Computed values

## FeNiSn in Cmcm, (011) surface
DFT-r2SCAN results
surface energy γ: 1.36 J m-2

## (131)-oriented GeMoO4 surface in #65
r²SCAN+U results
surface energy γ: 1.44 J m-2

## (101)-oriented ordered In0.5Al0.5Cl2 surface in #19
DFT-r2SCAN results
surface energy γ: 0.07 J m-2

## CaGeO3 perovskite in Pnma, (111) surface
DFT-r2SCAN results
surface energy γ: 1.19 J m-2

## (11-20)-oriented LaFe3Pt2 surface in #191
DFT-r2SCAN results
surface energy γ: 1.46 J m-2

## (010)-oriented CdS2 surface in #14
r²SCAN+rVV10 results
surface energy γ: 0.49 J m-2

## Na3VO4 in Pnma, (210) surface
DFT-r2SCAN results
surface energy γ: 0.41 J m-2

## (111)-oriented W24N47Br surface in #1
DFT-r2SCAN results
remark: perhaps lowered by a distortion
surface energy γ: 1.45 J m-2

## (10-11)-oriented CsNdS2 surface in #166
r²SCAN+rVV10 results
surface energy γ: 0.62 J m-2

## CuScHf2N4 in P-3m1, (0001) surface
DFT-r2SCAN results
remark: may be polar
surface energy γ: 2.31 J m-2

## (310)-oriented Tb5Ag2Sb surface in #140
r²SCAN+rVV10 results
surface energy γ: 1.23 J m-2

## (111)-oriented CuAl3PN5 surface in #113
DFT-r2SCAN results
remark: may be polar
surface energy γ: 2.50 J m-2